Calculated properties

According to HSE06//r²SCAN+rVV10, the reaction HF(g) → HF(surface, split or whole) on originally adsorbate-free (001) facet of anatase TiO2 after an uptake of 5.5 HF per nm² (simulation cell with a 1.28 nm² cross-section parallel to the surface) (remark: not checked against measurements; a rebuilt layer, which a real surface needn't reach; the starting surface has a lower form) has a mean energy of reaction for building up this coverage from zero of -1.63 eV and a mean ΔE_rxn from 3.1 nm⁻² up to this coverage of -0.97 eV.